formula & theory & lead of the lowest order, collinear or not, over parallel spins [meV per magnetic atom] \\
\hline
L12 Mn$_3$Ge & DFT-r2SCAN & 239 \\